Simulation summary

DFT (r2SCAN) gives fcc Cu symmetric tilt Σ5 (210)/[001] GB with Se solute (substitutional at a Cu site 1.1 Å from the GB plane, one solute per 0.86 nm²) (remark: this method missed its lab check) a solute segregation energy, referenced to a substitutional site in bulk Cu (negative values favour segregation) of -0.95 eV.